DFT results

monoclinic PdAc4O7 (C2/m) by r²SCAN shifted to the HSE06 gap => refractive index (589 nm, 63° from c) 2.06, n_b(589 nm) 2.25, refractive index at 589 nm for light polarized at 21° to a 2.33
tetragonal In5AgTe8 (P-42m) by r²SCAN+rVV10 => Ag 4d orbital occupancy per atom 9.9, band center ε_4d − E_VBM of occupied Ag states -3.54 eV, In 5s orbital occupancy per atom 1.1, band center ε_5s − E_VBM of occupied In states -6.16 eV, In 5p orbital occupancy per atom 1.7, Te 5s orbital occupancy per atom 1.7